| Formula | Space group | Method | Energy per atom referenced to the Immm atomic arrangement [meV/atom] |
|---|---|---|---|
| ordered Ge₀.₇₅Si₀.₂₅O₂ | Cmmm | rigid-ion Morse (force field) | -1.157 |